{"compound": "FeNbSn₂", "space_group": "I4mm, No. 107", "method": "r²SCAN with spin–orbit coupling", "magnetic anisotropy constant [MJ/m³]": 0.26, "magnetic anisotropy energy [meV per magnetic atom]": 0.13}
{"compound": "TaCrIr2", "space_group": "P4/mmm", "method": "r2SCAN meta-GGA", "field gradient Vzz (Ta) [×10²¹ V/m²]": -5.92, "quadrupole coupling size (Ta) [MHz]": 454, "highest NQR line (Ta) [MHz]": 97.2, "field gradient's asymmetry (Cr)": 0.12}
{"compound": "La3Sn", "space_group": "Pm-3m", "method": "r2SCAN meta-GGA", "Curie temperature [K]": 22, "mean field temperature [K]": 36, "Curie Weiss temperature [K]": 36, "magnon bandwidth [meV]": 199}
{"compound": "GaO₆SbSn", "space_group": "P3̄1c, No. 163", "system": "valence-band holes", "method": "r²SCAN with spin–orbit coupling", "remark": "The holes are so heavy that they may hop rather than move in bands, which the calculation assumes", "highest power factor over relaxation time (300 K) [×10¹⁰ W/(m K² s)]": 40, "highest power factor over relaxation time (600 K) [×10¹⁰ W/(m K² s)]": 49, "highest power factor over relaxation time (900 K) [×10¹⁰ W/(m K² s)]": 52}
{"compound": "Rb2LiVO4", "space_group": "Cmc21", "system": "at 300 K", "method": "r2SCAN meta-GGA", "frequency below which heat is carried in 100 nm grains (90%) [cm-1]": 316}
{"compound": "Ba₂Nb₂O₇", "space_group": "Cmc2₁, No. 36", "system": "Nb-site vanadium, site 4a at 0 0.34 0.45, in the growth that favours it most", "method": "r²SCAN with HSE06 band edges", "formation energy with Fermi level in mid gap [eV]": 0.99}
{"compound": "HgMgSe₄Zn₂", "space_group": "I4̄2m, No. 121", "system": "Mn(Mg) center, in the growth that favours it most", "method": "r²SCAN+rVV10 with HSE06 band edges", "formation energy with Fermi level at valence band top (charge +2) [eV]": -0.08, "formation energy with Fermi level at valence band top (charge +1) [eV]": -0.20, "formation energy with Fermi level at valence band top (charge 0) [eV]": 0.01}
{"compound": "Cu₂HgSSe₃Si", "space_group": "Cm, No. 8", "system": "N(S) center", "method": "DD-RSH-CAM", "transition level above valence band (0/-1) [eV]": 0.77, "transition level below conduction band (0/-1) [eV]": 0.68}
{"compound": "α-AgS₂Sb", "space_group": "C2/c, No. 15", "system": "mobile electrons", "method": "r²SCAN with spin–orbit coupling", "Seebeck coefficient at 600 K (doping 1e+18 per cm³) [μV/K]": -613, "Seebeck coefficient at 600 K (doping 1e+19 per cm³) [μV/K]": -415, "Seebeck coefficient at 600 K (doping 1e+20 per cm³) [μV/K]": -222, "Seebeck coefficient at 600 K (doping 1e+21 per cm³) [μV/K]": -62}
{"compound": "MoSe₂/BiTeCl vdW heterojunction", "method": "r²SCAN+rVV10 with HSE06 band edges", "remark": "unreliable, as it has next to no gap; this method failed a lab check: barrier for holes", "hole barrier from the lower sheet into the upper [eV]": -1.516}
{"compound": "graphite-type C(0001) with an Os(0001) overlayer", "method": "r²SCAN+rVV10", "remark": "this method failed its lab check", "work of separation [J/m²]": 0.52, "work of adhesion (at most twice the metal's surface energy) [J/m²]": 0.52}
{"compound": "CoGa₃", "space_group": "Cmcm, No. 63", "method": "r²SCAN with spin–orbit coupling", "orbital moments (spins along a, Co) [μB]": 0.019}